formula, symmetry, system, functional, lithium uptake in atoms per formula unit
CuNiCo₃O₈, "Cm, no. 8", element: Li, the filling of voids (a learned potential's choice of filling), 1
LiGd₂MoO₆, "P-1, no. 2", element: Li, the filling of voids (a learned potential's choice of filling), 1
Ca₂Mn₃O₈, "C2/m, no. 12", -, the filling of voids (a learned potential's choice of filling), 1
Ca2FeNbO6, R3, element: Li, the filling of voids (a learned potential's choice of filling), 1
Mg6MnO8, Fm-3m, -, the filling of voids (the only filling that fitted), 1
Gd₂CrO₆, "I-42m, no. 121", -, the filling of voids (a learned potential's choice of filling), 1
LiTi₃O₅, "Cm, no. 8", element: Li, the filling of voids (a learned potential's choice of filling), 1
MnCr₂O₈, "P-1, no. 2", element: Li, the filling of voids (a learned potential's choice of filling), 1
NpNiGa₅, "P4/mmm, no. 123", -, the filling of voids (a learned potential's choice of filling), 1
CoP₂O₇, "P2₁, no. 4", element: Li, the filling of voids (a learned potential's choice of filling), 1
PbMoF6, R-3, element: Li, the filling of voids (a learned potential's choice of filling), 1
YCu₅O₈Cl, "Immm, no. 71", element: Li, the filling of voids (a learned potential's choice of filling), 1
Cr₃O₈, "P-1, no. 2", element: Li, the filling of voids (a learned potential's choice of filling), 1